Computed values

Q: What does r²SCAN+rVV10 give for ZnSr2SbP in Cmc2_1?
A: The bulk over shear modulus is 1.45, the longitudinal sound speed is 4.25 km/s, the transverse sound speed is 2.55 km/s, the mean sound speed is 2.82 km/s, the Debye temperature is 274 K and the minimum lattice thermal conductivity is 0.55 W/(m K).

Q: What does r2SCAN give for Sc2Au in Pnma (remark: metallic, and in good metals electrons carry most of the heat)?
A: The bulk over shear modulus is 2.51, the longitudinal sound speed is 4.31 km/s, the transverse sound speed is 2.20 km/s, the mean sound speed is 2.46 km/s, the Debye temperature is 265 K and the minimum lattice thermal conductivity is 0.63 W/(m K).

Task: estimate the r2SCAN result for In6NiBa in P4/mmm (remark: metallic, and in good metals electrons carry most of the heat).
Answer: bulk over shear modulus 1.95, longitudinal sound speed 3.54 km/s, transverse sound speed 1.95 km/s, mean sound speed 2.18 km/s, Debye temperature 220 K and minimum lattice thermal conductivity 0.48 W/(m K)

Q: What does r2SCAN give for Cu2LaBaSi2 in P-3m1 (remark: metallic, and in good metals electrons carry most of the heat)?
A: The bulk over shear modulus is 1.88, the longitudinal sound speed is 4.58 km/s, the transverse sound speed is 2.55 km/s, the mean sound speed is 2.84 km/s, the Debye temperature is 296 K and the minimum lattice thermal conductivity is 0.66 W/(m K).

Q: What does r2SCAN give for ordered Sr0.25Ca0.75Al2 in R3m (remark: metallic, and in good metals electrons carry most of the heat)?
A: The bulk over shear modulus is 1.30, the longitudinal sound speed is 6.61 km/s, the transverse sound speed is 4.07 km/s, the mean sound speed is 4.49 km/s, the Debye temperature is 479 K and the minimum lattice thermal conductivity is 1.1 W/(m K).

Task: estimate the r2SCAN result for Ta2Co3Ni2 in C2/m (remark: metallic, and in good metals electrons carry most of the heat).
Answer: bulk over shear modulus 2.14, longitudinal sound speed 4.93 km/s, transverse sound speed 2.64 km/s, mean sound speed 2.95 km/s, Debye temperature 379 K and minimum lattice thermal conductivity 1.1 W/(m K)

Q: What does r²SCAN+U give for CoBa2F6 in I4/mmm?
A: The bulk over shear modulus is 2.20, the longitudinal sound speed is 4.43 km/s, the transverse sound speed is 2.36 km/s, the mean sound speed is 2.63 km/s, the Debye temperature is 317 K and the minimum lattice thermal conductivity is 0.83 W/(m K).

Task: estimate the r2SCAN result for Sn4Ir2Y3 in C2/m (remark: metallic, and in good metals electrons carry most of the heat).
Answer: bulk over shear modulus 2.19, longitudinal sound speed 4.02 km/s, transverse sound speed 2.14 km/s, mean sound speed 2.39 km/s, Debye temperature 248 K and minimum lattice thermal conductivity 0.56 W/(m K)

Q: What does r2SCAN give for InAu4 in C2/m (remark: metallic, and in good metals electrons carry most of the heat)?
A: The bulk over shear modulus is 7.57, the longitudinal sound speed is 3.08 km/s, the transverse sound speed is 1.03 km/s, the mean sound speed is 1.17 km/s, the Debye temperature is 133 K and the minimum lattice thermal conductivity is 0.41 W/(m K).

Task: estimate the r2SCAN result for Be2CdSe3 in Fdd2.
Answer: bulk over shear modulus 1.92, longitudinal sound speed 4.80 km/s, transverse sound speed 2.66 km/s, mean sound speed 2.96 km/s, Debye temperature 322 K and minimum lattice thermal conductivity 0.75 W/(m K)

Task: estimate the r²SCAN+rVV10 result for Na5P3O10·6H2O in P-1.
Answer: bulk over shear modulus 2.60, longitudinal sound speed 5.18 km/s, transverse sound speed 2.61 km/s, mean sound speed 2.93 km/s, Debye temperature 403 K and minimum lattice thermal conductivity 1.2 W/(m K)

Q: What does r2SCAN give for CoTi3Zr3As2 in P-62m (remark: metallic, and in good metals electrons carry most of the heat)?
A: The bulk over shear modulus is 1.86, the longitudinal sound speed is 6.07 km/s, the transverse sound speed is 3.40 km/s, the mean sound speed is 3.78 km/s, the Debye temperature is 434 K and the minimum lattice thermal conductivity is 1.1 W/(m K).

Q: What does r2SCAN give for Ir2YP2 in P4/nmm (remark: metallic, and in good metals electrons carry most of the heat)?
A: The bulk over shear modulus is 2.77, the longitudinal sound speed is 5.19 km/s, the transverse sound speed is 2.56 km/s, the mean sound speed is 2.88 km/s, the Debye temperature is 340 K and the minimum lattice thermal conductivity is 0.90 W/(m K).

Task: estimate the r²SCAN+rVV10 result for WTeSe in C2/m (remark: metallic, and in good metals electrons carry most of the heat).
Answer: bulk over shear modulus 1.79, longitudinal sound speed 2.93 km/s, transverse sound speed 1.66 km/s, mean sound speed 1.85 km/s, Debye temperature 191 K and minimum lattice thermal conductivity 0.42 W/(m K)

Task: estimate the r2SCAN result for Ti3Mn2S8 in C2/m.
Answer: bulk over shear modulus 1.89, longitudinal sound speed 5.39 km/s, transverse sound speed 3.01 km/s, mean sound speed 3.35 km/s, Debye temperature 373 K and minimum lattice thermal conductivity 0.89 W/(m K)

Q: What does r²SCAN+U give for ZrCrSbO6 in P4_2nm?
A: The bulk over shear modulus is 2.05, the longitudinal sound speed is 7.81 km/s, the transverse sound speed is 4.25 km/s, the mean sound speed is 4.74 km/s, the Debye temperature is 624 K and the minimum lattice thermal conductivity is 1.8 W/(m K).

Task: estimate the r2SCAN result for Ga2IrCa2 in C2/m (remark: metallic, and in good metals electrons carry most of the heat).
Answer: bulk over shear modulus 1.99, longitudinal sound speed 3.98 km/s, transverse sound speed 2.18 km/s, mean sound speed 2.43 km/s, Debye temperature 258 K and minimum lattice thermal conductivity 0.59 W/(m K)

Q: What does r2SCAN give for SiPN3 in P2_1?
A: The bulk over shear modulus is 1.26, the longitudinal sound speed is 10.1 km/s, the transverse sound speed is 6.24 km/s, the mean sound speed is 6.88 km/s, the Debye temperature is 916 K and the minimum lattice thermal conductivity is 2.5 W/(m K).

Task: estimate the r2SCAN result for Cu8Ca3 in Im-3m (remark: metallic, and in good metals electrons carry most of the heat).
Answer: bulk over shear modulus 2.21, longitudinal sound speed 4.52 km/s, transverse sound speed 2.40 km/s, mean sound speed 2.69 km/s, Debye temperature 313 K and minimum lattice thermal conductivity 0.79 W/(m K)

Task: estimate the r²SCAN+U result for Fe4Bi2O9 in Pbam.
Answer: bulk over shear modulus 1.96, longitudinal sound speed 4.85 km/s, transverse sound speed 2.67 km/s, mean sound speed 2.98 km/s, Debye temperature 371 K and minimum lattice thermal conductivity 0.99 W/(m K)

Q: What does r2SCAN give for CoSrC in P2_1/c (remark: metallic, and in good metals electrons carry most of the heat)?
A: The bulk over shear modulus is 2.02, the longitudinal sound speed is 5.18 km/s, the transverse sound speed is 2.83 km/s, the mean sound speed is 3.15 km/s, the Debye temperature is 373 K and the minimum lattice thermal conductivity is 0.95 W/(m K).

Task: estimate the r2SCAN result for Fe2La2O3S2 in I4/mmm.
Answer: bulk over shear modulus 1.90, longitudinal sound speed 5.31 km/s, transverse sound speed 2.96 km/s, mean sound speed 3.29 km/s, Debye temperature 387 K and minimum lattice thermal conductivity 0.97 W/(m K)

Q: What does r2SCAN give for Zr2N2Te in P6_3/mmc (remark: metallic, and in good metals electrons carry most of the heat)?
A: The bulk over shear modulus is 2.13, the longitudinal sound speed is 5.84 km/s, the transverse sound speed is 3.14 km/s, the mean sound speed is 3.50 km/s, the Debye temperature is 408 K and the minimum lattice thermal conductivity is 1.0 W/(m K).

Task: estimate the r2SCAN result for LiH2PO4 in Pna2_1.
Answer: bulk over shear modulus 1.68, longitudinal sound speed 5.37 km/s, transverse sound speed 3.10 km/s, mean sound speed 3.44 km/s, Debye temperature 472 K and minimum lattice thermal conductivity 1.4 W/(m K)

Q: What does r2SCAN give for Hf3Ni4Sb4 in I-42m?
A: The bulk over shear modulus is 1.70, the longitudinal sound speed is 4.76 km/s, the transverse sound speed is 2.73 km/s, the mean sound speed is 3.04 km/s, the Debye temperature is 334 K and the minimum lattice thermal conductivity is 0.78 W/(m K).

Q: What does r2SCAN give for PbTlAs3S6 in Fdd2?
A: The bulk over shear modulus is 1.90, the longitudinal sound speed is 2.53 km/s, the transverse sound speed is 1.41 km/s, the mean sound speed is 1.57 km/s, the Debye temperature is 158 K and the minimum lattice thermal conductivity is 0.34 W/(m K).

Task: estimate the r2SCAN result for In2Ca2SrGe in Cmcm (remark: metallic, and in good metals electrons carry most of the heat).
Answer: bulk over shear modulus 1.44, longitudinal sound speed 4.10 km/s, transverse sound speed 2.46 km/s, mean sound speed 2.72 km/s, Debye temperature 259 K and minimum lattice thermal conductivity 0.51 W/(m K)

Q: What does r²SCAN+rVV10 give for RbSrBr2Cl in Cmcm?
A: The bulk over shear modulus is 2.19, the longitudinal sound speed is 3.11 km/s, the transverse sound speed is 1.66 km/s, the mean sound speed is 1.85 km/s, the Debye temperature is 170 K and the minimum lattice thermal conductivity is 0.34 W/(m K).

Q: What does r2SCAN give for AgPtMg2Ba in I4mm (remark: metallic, and in good metals electrons carry most of the heat)?
A: The bulk over shear modulus is 2.58, the longitudinal sound speed is 3.38 km/s, the transverse sound speed is 1.71 km/s, the mean sound speed is 1.91 km/s, the Debye temperature is 196 K and the minimum lattice thermal conductivity is 0.45 W/(m K).

Task: estimate the r2SCAN result for BaN3Cl in P2_1/m.
Answer: bulk over shear modulus 2.01, longitudinal sound speed 4.18 km/s, transverse sound speed 2.29 km/s, mean sound speed 2.55 km/s, Debye temperature 282 K and minimum lattice thermal conductivity 0.67 W/(m K)

Task: estimate the r²SCAN+rVV10 result for Bi3Ca7N2 in I4/mmm (remark: metallic, and in good metals electrons carry most of the heat).
Answer: bulk over shear modulus 1.67, longitudinal sound speed 4.29 km/s, transverse sound speed 2.48 km/s, mean sound speed 2.75 km/s, Debye temperature 279 K and minimum lattice thermal conductivity 0.60 W/(m K)

Task: estimate the r2SCAN result for Ru5Sc4Y in P4/mmm (remark: metallic, and in good metals electrons carry most of the heat).
Answer: bulk over shear modulus 2.66, longitudinal sound speed 5.33 km/s, transverse sound speed 2.66 km/s, mean sound speed 2.99 km/s, Debye temperature 347 K and minimum lattice thermal conductivity 0.90 W/(m K)